Computed values

| Crystal | Space group | System | Method | Remark | Result | lab value |
|---|---|---|---|---|---|---|
| CeLi$_{2}$Zn$_{3}$ | P6/mmm, no. 191 | - | MACE-MPA-0 (machine-learned potential) | - | arithmetic mean of the Voigt and Reuss shear moduli 28.22 GPa; aggregate Young's modulus Y (VRH) 71.63 GPa; elastic stiffness c11 86.24 GPa; elastic stiffness c12 29.54 GPa; elastic stiffness c13 37.48 GPa; elastic stiffness c33 84.19 GPa | - |
| NaGaPH | P63mc | - | SevenNet-l3i5 (machine-learned potential) | - | arithmetic mean of the Voigt and Reuss shear moduli 23.35 GPa; aggregate Young's modulus Y (VRH) 59.36 GPa; elastic stiffness c11 97.83 GPa; elastic stiffness c12 36.75 GPa; elastic stiffness c13 20.08 GPa; elastic stiffness c33 58.17 GPa | - |
| RhTeBr | P3m1 | - | rev-vdW-DF2 | - | arithmetic mean of the Voigt and Reuss shear moduli 16.10 GPa; aggregate Young's modulus Y (VRH) 41.53 GPa; elastic stiffness c11 94.14 GPa; elastic stiffness c12 33.80 GPa; elastic stiffness c13 19.22 GPa | - |
| Cs$_{2}$KCrF$_{6}$ | Fm$\bar{3}$m, no. 225 | - | HSEsol | - | arithmetic mean of the Voigt and Reuss shear moduli 20.18 GPa; aggregate Young's modulus Y (VRH) 51.94 GPa; elastic stiffness c11 78.64 GPa; elastic stiffness c12 21.57 GPa; elastic stiffness c44 15.96 GPa; largest single-site spin moment (m$_{max}$) 2.563 μB | - |
| Be$_{2}$CdZnSe$_{4}$ | I$\bar{4}$2m, no. 121 | - | PET-OMat-S (machine-learned potential) | - | arithmetic mean of the Voigt and Reuss shear moduli 30.80 GPa; aggregate Young's modulus Y (VRH) 78.95 GPa; elastic stiffness c11 86.91 GPa; elastic stiffness c12 44.68 GPa; elastic stiffness c13 46.21 GPa; elastic stiffness c33 94.95 GPa | - |
| BeAg₂SnTe₄ | Ama2 | - | MACE-MPA-0 (machine-learned potential) | - | arithmetic mean of the Voigt and Reuss shear moduli 11.31 GPa; aggregate Young's modulus Y (VRH) 30.92 GPa; ω$_{max}$(Γ) of the simulation cell 430.7 cm⁻¹; total energy with respect to the I$\bar{4}$2m-ordered phase 23.79 meV per atom; Poisson's ratio ν$_{H}$ in the Hill approximation 0.367; v$_{L}$ (polycrystal) 3.082 km/s | - |
| Sn3STe2 | Cm | - | DFT (PBEsol) | - | arithmetic mean of the Voigt and Reuss shear moduli 27.53 GPa; aggregate Young's modulus Y (VRH) 67.97 GPa; Poisson's ratio ν$_{H}$ in the Hill approximation 0.234; v$_{L}$ (polycrystal) 3.559 km/s; S-wave velocity of the polycrystalline material 2.096 km/s; Θ$_{D}$ (elastic) 226.6 K | - |
| CrMn2Pt | Fm-3m | - | r2SCAN meta-GGA | - | arithmetic mean of the Voigt and Reuss shear moduli 49.38 GPa; aggregate Young's modulus Y (VRH) 132.2 GPa; Poisson's ratio ν$_{H}$ in the Hill approximation 0.339 | - |
| HgCu$_{7}$ | Fm$\bar{3}$m, no. 225 | - | MACE-MPA-0 (machine-learned potential) | - | arithmetic mean of the Voigt and Reuss shear moduli 42.48 GPa; aggregate Young's modulus Y (VRH) 113.9 GPa; elastic stiffness c11 147.0 GPa; elastic stiffness c12 105.4 GPa; elastic stiffness c44 68.30 GPa; Poisson's ratio ν$_{H}$ in the Hill approximation 0.341 | - |
| BAl$_{3}$SbAs$_{3}$ | P3m1, no. 156 | - | PET-OMat-S (machine-learned potential) | - | arithmetic mean of the Voigt and Reuss shear moduli 32.91 GPa; aggregate Young's modulus Y (VRH) 84.80 GPa; elastic stiffness c11 101.6 GPa; elastic stiffness c12 45.31 GPa; elastic stiffness c13 39.77 GPa; elastic stiffness c33 156.4 GPa | - |
| EuLiP | P6$_{3}$/mmc, no. 194 | - | PET-OMat-S (machine-learned potential) | - | arithmetic mean of the Voigt and Reuss shear moduli 40.26 GPa; aggregate Young's modulus Y (VRH) 93.43 GPa; elastic stiffness c11 106.8 GPa; elastic stiffness c12 18.36 GPa; elastic stiffness c13 23.27 GPa; elastic stiffness c33 73.68 GPa | - |
| TaV$_{5}$ | P$\bar{3}$m1, no. 164 | - | PET-OMat-S (machine-learned potential) | - | arithmetic mean of the Voigt and Reuss shear moduli 19.66 GPa; aggregate Young's modulus Y (VRH) 56.73 GPa; elastic stiffness c11 190.2 GPa; elastic stiffness c12 158.0 GPa; elastic stiffness c13 150.2 GPa; elastic stiffness c33 197.0 GPa | - |
| Hf$_{4}$NiGaN$_{2}$ | P$\bar{6}$m2, no. 187 | - | PET-OMat-S (machine-learned potential) | - | arithmetic mean of the Voigt and Reuss shear moduli 85.49 GPa; aggregate Young's modulus Y (VRH) 218.3 GPa; elastic stiffness c11 271.2 GPa; elastic stiffness c12 105.2 GPa; elastic stiffness c13 112.6 GPa; elastic stiffness c33 264.3 GPa | - |
| Sr$_{2}$LuRuO$_{6}$ | P4/mmm, no. 123 | - | SevenNet-0 (machine-learned potential) | not the ground state | arithmetic mean of the Voigt and Reuss shear moduli 48.66 GPa; aggregate Young's modulus Y (VRH) 129.6 GPa; elastic stiffness c11 233.4 GPa; elastic stiffness c12 70.74 GPa; elastic stiffness c13 71.22 GPa; elastic stiffness c33 267.0 GPa | - |
| Ti$_{2}$S | P6$_{3}$/mmc, no. 194 | - | PET-MAD-S 1.6 (machine-learned potential) | - | arithmetic mean of the Voigt and Reuss shear moduli 74.13 GPa; aggregate Young's modulus Y (VRH) 185.8 GPa; elastic stiffness c11 199.6 GPa; elastic stiffness c12 66.11 GPa; elastic stiffness c13 89.39 GPa; elastic stiffness c33 252.2 GPa | - |
| Al$_{3}$P$_{2}$As | C2/m, no. 12 | C2/m ordered phase | PET-MAD-S 1.6 (machine-learned potential) | - | arithmetic mean of the Voigt and Reuss shear moduli 60.60 GPa; aggregate Young's modulus Y (VRH) 150.6 GPa; ω$_{max}$(Γ) of the simulation cell 346.2 cm⁻¹; total energy with respect to the Immm-ordered phase -0.484 meV per atom; Poisson's ratio ν$_{H}$ in the Hill approximation 0.242; v$_{L}$ (polycrystal) 7.059 km/s | - |
| Ni$_{3}$AgCuAl$_{3}$ | Pmm2, no. 25 | - | SevenNet-0 (machine-learned potential) | - | arithmetic mean of the Voigt and Reuss shear moduli 37.33 GPa; aggregate Young's modulus Y (VRH) 102.7 GPa; Poisson's ratio ν$_{H}$ in the Hill approximation 0.375; v$_{L}$ (polycrystal) 5.247 km/s; S-wave velocity of the polycrystalline material 2.344 km/s; Θ$_{D}$ (elastic) 334.1 K | - |
| LaPtGaO6 | P312 | - | MACE-MPA-0 (machine-learned potential) | - | arithmetic mean of the Voigt and Reuss shear moduli 41.05 GPa; aggregate Young's modulus Y (VRH) 110.8 GPa; elastic stiffness c11 196.3 GPa; elastic stiffness c12 114.7 GPa; elastic stiffness c13 89.07 GPa; elastic stiffness c33 147.7 GPa | - |
| CaB6 | Pm-3m | - | PET-OMat-S (machine-learned potential) | - | arithmetic mean of the Voigt and Reuss shear moduli 79.67 GPa; aggregate Young's modulus Y (VRH) 199.4 GPa; elastic stiffness c11 402.8 GPa; elastic stiffness c12 -0.51 GPa; elastic stiffness c44 37.80 GPa; Poisson's ratio ν$_{H}$ in the Hill approximation 0.252 | Young's modulus 451 GPa (298 K) |
| LaCu$_{2}$Ga$_{2}$ | P4/nmm, no. 129 | - | PET-OMat-S (machine-learned potential) | - | arithmetic mean of the Voigt and Reuss shear moduli 22.54 GPa; aggregate Young's modulus Y (VRH) 61.97 GPa; elastic stiffness c11 136.8 GPa; elastic stiffness c12 39.91 GPa; elastic stiffness c13 70.97 GPa; elastic stiffness c33 104.4 GPa | - |
| TiNiPb | F$\bar{4}$3m, no. 216 | using the TiPtPb cell parameters | PET-OMat-S+D3(BJ) (machine-learned potential) | - | arithmetic mean of the Voigt and Reuss shear moduli 40.08 GPa; aggregate Young's modulus Y (VRH) 98.22 GPa; elastic stiffness c11 117.3 GPa; elastic stiffness c12 30.74 GPa; elastic stiffness c44 38.06 GPa; Poisson's ratio ν$_{H}$ in the Hill approximation 0.225 | - |
| IrAgCu$_{2}$Al$_{4}$ | P3m1, no. 156 | - | MACE-MPA-0 (machine-learned potential) | - | arithmetic mean of the Voigt and Reuss shear moduli 34.39 GPa; aggregate Young's modulus Y (VRH) 94.39 GPa; elastic stiffness c11 200.0 GPa; elastic stiffness c12 100.3 GPa; elastic stiffness c13 72.65 GPa; elastic stiffness c33 219.9 GPa | - |
| LiNbRuSi | F-43m | - | GAM | - | arithmetic mean of the Voigt and Reuss shear moduli 107.1 GPa; aggregate Young's modulus Y (VRH) 272.6 GPa; elastic stiffness c11 288.5 GPa; elastic stiffness c12 155.8 GPa; elastic stiffness c44 147.6 GPa | - |
| FePtAs$_{6}$ | C2/m, no. 12 | - | PET-OMat-S (machine-learned potential) | - | arithmetic mean of the Voigt and Reuss shear moduli 75.65 GPa; aggregate Young's modulus Y (VRH) 186.3 GPa; Poisson's ratio ν$_{H}$ in the Hill approximation 0.232; v$_{L}$ (polycrystal) 5.322 km/s; S-wave velocity of the polycrystalline material 3.146 km/s; Θ$_{D}$ (elastic) 388.7 K | - |
| TaVO4 | Pmc21 | - | r2SCAN meta-GGA | - | arithmetic mean of the Voigt and Reuss shear moduli 52.49 GPa; aggregate Young's modulus Y (VRH) 134.6 GPa; largest single-site spin moment (m$_{max}$) 1.608 μB; Poisson's ratio ν$_{H}$ in the Hill approximation 0.282; v$_{L}$ (polycrystal) 5.078 km/s; S-wave velocity of the polycrystalline material 2.797 km/s | - |
| Co$_{5}$AuAgIn$_{5}$ | Cm, no. 8 | - | SevenNet-l3i5 (machine-learned potential) | - | arithmetic mean of the Voigt and Reuss shear moduli 31.04 GPa; aggregate Young's modulus Y (VRH) 84.11 GPa; Poisson's ratio ν$_{H}$ in the Hill approximation 0.355; v$_{L}$ (polycrystal) 3.979 km/s; S-wave velocity of the polycrystalline material 1.887 km/s; Θ$_{D}$ (elastic) 238.4 K | - |
| Rb$_{2}$TeO$_{2}$F$_{4}$ | I4/m, no. 87 | - | SevenNet-l3i5 (machine-learned potential) | - | arithmetic mean of the Voigt and Reuss shear moduli 5.97 GPa; aggregate Young's modulus Y (VRH) 14.93 GPa; elastic stiffness c11 15.88 GPa; elastic stiffness c12 5.77 GPa; elastic stiffness c13 6.41 GPa; elastic stiffness c33 21.95 GPa | - |
| chalcopyrite AgInSe$_{2}$ | I$\bar{4}$2d, no. 122 | - | DFT-LDA | - | arithmetic mean of the Voigt and Reuss shear moduli 11.18 GPa; aggregate Young's modulus Y (VRH) 31.56 GPa; elastic stiffness c11 68.67 GPa; elastic stiffness c12 56.12 GPa; elastic stiffness c13 53.96 GPa; elastic stiffness c33 67.60 GPa | - |
| Zr3CrAl3Si2 | P-62m | - | SevenNet-l3i5 (machine-learned potential) | - | arithmetic mean of the Voigt and Reuss shear moduli 50.61 GPa; aggregate Young's modulus Y (VRH) 133.9 GPa; elastic stiffness c11 172.2 GPa; elastic stiffness c12 91.13 GPa; elastic stiffness c13 105.3 GPa; elastic stiffness c33 192.5 GPa | - |
| CsMgP | P4/nmm, no. 129 | - | r2SCAN meta-GGA | - | arithmetic mean of the Voigt and Reuss shear moduli 18.37 GPa; aggregate Young's modulus Y (VRH) 43.26 GPa; elastic stiffness c11 68.13 GPa; elastic stiffness c12 8.29 GPa; elastic stiffness c13 13.19 GPa | - |
| Li$_{2}$YbErF$_{8}$ | I$\bar{4}$, no. 82 | - | SevenNet-0 (machine-learned potential) | - | arithmetic mean of the Voigt and Reuss shear moduli 26.05 GPa; aggregate Young's modulus Y (VRH) 70.60 GPa; elastic stiffness c11 116.1 GPa; elastic stiffness c12 63.53 GPa; elastic stiffness c13 64.65 GPa; elastic stiffness c33 113.3 GPa | - |
| SrSnTeO$_{6}$ | P312, no. 149 | - | MACE-MPA-0 (machine-learned potential) | - | arithmetic mean of the Voigt and Reuss shear moduli 42.30 GPa; aggregate Young's modulus Y (VRH) 108.8 GPa; elastic stiffness c11 197.2 GPa; elastic stiffness c12 89.57 GPa; elastic stiffness c13 39.33 GPa; elastic stiffness c33 99.36 GPa | - |